First-principles data

Compound, Symmetry, Method, Remark, E_form [eV per atom]
CsRbClI, "P4mm, no. 99", r²SCAN, doubtful: it includes the strain energy of another functional's geometry, -2.02